Calculated properties

Crystal  Space group  Case  Theory  Remark  Result
BiSb3S2Te4  Cm  -  PBEsol+D3  doubtful: the gap is so narrow that the bands may be crossed or inverted  calculated bandgap 0.08 eV
(100) ordered Zr0.5Ti0.5O2 surface  P21  9.9-Å-thick slab  DFT (PBE)  -  electron affinity χ 4.66 eV
(100) Pb3S2Se surface  C2/m  19.3-Å-thick slab  PW91  -  electron affinity χ 4.09 eV
W2MoS6  Cm  neutral W-on-S antisite (site 2 of 6), 36-atom cell  DFT-LDA  -  M_tot per cell 2 μ_B; maximum atom-resolved spin moment 1.178 μ_B